orthorhombic Hf0.5Zr0.5O2 between TiN(111) electrodes with 5.6 more O per nm², Hf atom (bonded to 1 H at 1.99 Å and 6 O at 2.04 to 2.39 Å; bonded to the added H; 2.7 Å into the orthorhombic Hf0.5Zr0.5O2 from the electrode's outer plane that the polarization points towards) at H on O's site (1.9 Å into the orthorhombic Hf0.5Zr0.5O2 from the electrode's outer plane that the polarization points towards) in a stack by r²SCAN ΔSCF (remark: atoms' shifts narrowly missed their lab check; one small model of the interface; the oxide has a head-to-head domain wall; a final state screened by an electron from the metal, up to 1 eV under the poorly screened one; the oxide's binding energies are probably too high) => E_B^F(Hf 4f, solid) − E_B^V(Hf 4f, HfF₄ gas) -9.24 eV
monoclinic HfO₂(001) film with TaN(001) top and bottom electrodes, Hf atom (bonded to 4 O at 1.94 to 2.16 Å and 1 N at 2.02 Å; 2.0 Å from the defect's centre; 2.9 Å into the monoclinic HfO2(001) from the electrode's outer plane) at an O vacancy (2.0 Å into the monoclinic HfO2(001) from the electrode's outer plane) in a stack by PBEsol ΔSCF on r²SCAN geometries (remark: atoms' shifts narrowly missed their lab check; one small model of the interface; the stack has a lower, rebuilt form; atoms move off their sites; a final state screened by an electron from the metal, up to 1 eV under the poorly screened one; the oxide's binding energies are probably too high) => E_B^F(Hf 4f, solid) − E_B^V(Hf 4f, HfF₄ gas) -8.92 eV
W(001)/o-Hf₀.₅Zr₀.₅O₂/W(001) heterostructure with excess O at an areal density of 6.0 nm⁻², Hf atom (bonded to 6 O at 2.02 to 2.71 Å and 1 N at 2.14 Å; bonded to the added N; 3.0 Å into the orthorhombic Hf0.5Zr0.5O2 from the electrode's outer plane that the polarization points away from) at N on O's site (1.3 Å outside the electrode's outer plane that the polarization points away from) in a stack by LAK ΔSCF on r²SCAN geometries (remark: atoms' shifts narrowly missed their lab check; one small model of the interface; the stack has a lower, rebuilt form; the oxide's binding energies are probably too high) => E_B^F(Hf 4f, solid) − E_B^V(Hf 4f, HfF₄ gas) -8.81 eV
monoclinic HfO₂(001) film with TaC(001) top and bottom electrodes, Hf atom (bonded to 4 O at 2.02 to 2.18 Å and 1 C at 2.34 Å; 1.8 Å from the defect's centre; 2.4 Å into the monoclinic HfO2(001) from the electrode's outer plane) at an O vacancy (2.1 Å into the monoclinic HfO2(001) from the electrode's outer plane) in a stack by LAK ΔSCF on r²SCAN geometries (remark: atoms' shifts narrowly missed their lab check; one small model of the interface; the stack has a lower, rebuilt form; atoms move off their sites; the oxide's binding energies are probably too high) => E_B^F(Hf 4f, solid) − E_B^V(Hf 4f, HfF₄ gas) -8.95 eV
monoclinic HfO2(001) between TiN(111) electrodes, Hf atom (bonded to 4 O at 2.02 to 2.22 Å and 1 Ti at 3.09 Å; 1.8 Å from the defect's centre; 2.5 Å into the monoclinic HfO2(001) from the electrode's outer plane) at an O vacancy (0.9 Å outside the electrode's outer plane) in a stack by LAK ΔSCF on r²SCAN geometries (remark: atoms' shifts narrowly missed their lab check; one small model of the interface; the oxide's binding energies are probably too high) => E_B^F(Hf 4f, solid) − E_B^V(Hf 4f, HfF₄ gas) -9.32 eV
monoclinic HfO₂(001) film with Ti₃AlC(001) top and bottom electrodes, Hf atom (bonded to 5 O at 1.95 to 2.43 Å; 4.1 Å from the defect's centre; 2.7 Å into the monoclinic HfO2(001) from the electrode's outer plane) at a Ti vacancy (in the electrode's outer plane) in a stack by LAK ΔSCF on r²SCAN geometries (remark: atoms' shifts narrowly missed their lab check; one small model of the interface; atoms move off their sites; the stack's own moments are left out; a final state screened by an electron from the metal, up to 1 eV under the poorly screened one; the oxide's binding energies are probably too high) => E_B^F(Hf 4f, solid) − E_B^V(Hf 4f, HfF₄ gas) -9.04 eV
a-HfO₂/a-InGaZnO₄ stack, added Hf atom (bonded to 6 O at 1.95 to 2.24 Å; 2.9 Å into the amorphous InGaZnO4 from the interface) at Hf on Ga's site with added H (charge +2; 2.3 Å into the amorphous InGaZnO4 from the interface) in a stack by HSE06 ΔSCF (remark: atoms' shifts narrowly missed their lab check; one small model of the interface; includes a wider rearrangement of the stack; the band offset between the layers probably has the wrong sign) => Hf 4f binding energy relative to gas-phase HfF₄ (solid referenced to the valence band maximum of amorphous InGaZnO₄, gas to the vacuum level) -11.28 eV